First-principles data

According to RPBE, epitaxial Re strained to the in-plane lattice of Ag(110) (remark: the same calculation in r2SCAN+rVV10 missed its lab check on wetting) has a ΔEf (ML 1) per atom vs. unstrained bulk metal, negative for wetting of 3.92 eV, a layer 2 addition energy per atom, relative to the equilibrium bulk metal of -0.72 eV, a layer 3 addition energy per atom, relative to the equilibrium bulk metal of 0.07 eV, a Δγ for the first monolayer, bulk-metal reference of 5.01 J/m², an average energy per atom to desorb the whole first monolayer as free atoms of 3.12 eV and a subsurface burial energy of the first monolayer, per atom (negative if burial is favored) of -0.82 eV. At the PBEsol level, epitaxial Ti strained to the in-plane lattice of Mo(100) (remark: the same calculation in r2SCAN+rVV10 missed its lab check on wetting) shows a ΔEf (ML 1) per atom vs. unstrained bulk metal, negative for wetting of -1.26 eV, a layer 2 addition energy per atom, relative to the equilibrium bulk metal of -0.02 eV, a layer 3 addition energy per atom, relative to the equilibrium bulk metal of 0.14 eV, a Δγ for the first monolayer, bulk-metal reference of -2.07 J/m², an average energy per atom to desorb the whole first monolayer as free atoms of 7.09 eV and a subsurface burial energy of the first monolayer, per atom (negative if burial is favored) of 1.04 eV. At the rev-vdW-DF2 level, pseudomorphic Zn/TiN(111) with a clean, Ti-terminated substrate (remark: the same calculation in r2SCAN+rVV10 missed its lab check on wetting; the slab's magnetism may be an artefact) shows a ΔEf (ML 1) per atom vs. unstrained bulk metal, negative for wetting of -0.78 eV, a layer 2 addition energy per atom, relative to the equilibrium bulk metal of -0.03 eV, a layer 3 addition energy per atom, relative to the equilibrium bulk metal of 0.01 eV, a Δγ for the first monolayer, bulk-metal reference of -1.61 J/m² and an average energy per atom to desorb the whole first monolayer as free atoms of 1.88 eV. According to RPBE, epitaxial Zr strained to the in-plane lattice of Nb(100) (remark: the same calculation in r2SCAN+rVV10 missed its lab check on wetting) has a ΔEf (ML 1) per atom vs. unstrained bulk metal, negative for wetting of -0.60 eV, a layer 2 addition energy per atom, relative to the equilibrium bulk metal of 0.22 eV, a layer 3 addition energy per atom, relative to the equilibrium bulk metal of 0.03 eV, a Δγ for the first monolayer, bulk-metal reference of -0.86 J/m², an average energy per atom to desorb the whole first monolayer as free atoms of 6.26 eV and a subsurface burial energy of the first monolayer, per atom (negative if burial is favored) of 1.06 eV.